First-principles data

S_Cl (site 3 of 3) in Na4AgCl5 (C2/m, no. 12) (1 in 15) was studied in GGA-PBEsol, where its net magnetic moment of the simulation cell (spin only) equals 1 Bohr magnetons and its largest local spin magnetic moment μ_spin equals 0.320 Bohr magnetons.